We ran r2SCAN+rVV10 on Cs1 N9 Y3 Zr5 [P3m1] and found that its percentage of total facet area from the dominant form in the equilibrium morphology is 74 %, its ΔE_f (5 nm particle) is -1.731 eV per atom and its sphericity (Wulff construction) is 0.57.
We ran r2SCAN+D4 on Mo4 S35 [P-1] and found that its percentage of total facet area from the dominant form in the equilibrium morphology is 62 % and its ΔE_f (5 nm particle) is -0.192 eV per atom.
When C3 Nb2 Y1 [C2/m] is calculated with r²SCAN (remark: 100% if the elements aren't told apart), the percentage of total facet area from the dominant form in the equilibrium morphology is 67 %.
We ran r²SCAN on CsLa4Ta5W3O28 [P1] and found that its percentage of total facet area from the dominant form in the equilibrium morphology is 75 %.
We ran r2SCAN+rVV10 on Al2 N4 Na1 Ta1 [P-3m1] and found that its percentage of total facet area from the dominant form in the equilibrium morphology is 37 %, its elongation of the Wulff polyhedron is 1 and its ΔE_f (5 nm particle) is -1.120 eV per atom.
When Bi4 Hg1 Nb8 Ta18 [P4/mmm] is calculated with r²SCAN, the percentage of total facet area from the dominant form in the equilibrium morphology is 89 %, the flatness of the crystal's equilibrium form is 14.90, the elongation of the Wulff polyhedron is 1 and the sphericity (Wulff construction) is 0.35.
When Sn2GeMo3O12 [Pnma] (face: (0 3 1)) is calculated with r²SCAN, the percentage of total facet area from the dominant form in the equilibrium morphology is 77 %, the flatness of the crystal's equilibrium form is 1.15 and the relative area of the {031} form in the equilibrium morphology is 0.0 %.
We ran r²SCAN on Br1 C4 Sc4 Ta1 [R-3m] and found that its percentage of total facet area from the dominant form in the equilibrium morphology is 59 %, its elongation of the Wulff polyhedron is 1, its sphericity (Wulff construction) is 0.66 and its ΔE_f (5 nm particle) is -0.821 eV per atom.
When CsLa12Zn6Ge5AsO13 [P21/m] is calculated with r²SCAN, the percentage of total facet area from the dominant form in the equilibrium morphology is 55 %, the elongation of the Wulff polyhedron is 1.1 and the ΔE_f (5 nm particle) is -2.263 eV per atom.
When AlV2O4 [R-3m] is calculated with r²SCAN (remark: 79% if the elements aren't told apart), the percentage of total facet area from the dominant form in the equilibrium morphology is 46 %.
When Ti6N7 [P-3m1] is calculated with r²SCAN, the percentage of total facet area from the dominant form in the equilibrium morphology is 94 %, the flatness of the crystal's equilibrium form is 33.55, the elongation of the Wulff polyhedron is 1 and the sphericity (Wulff construction) is 0.22.
When Al3CrO6 [P21/m] is calculated with r2SCAN+U, the percentage of total facet area from the dominant form in the equilibrium morphology is 47 %.